La3Ni4P4 (Immm) by r2SCAN -> volume 17.3 Å3/atom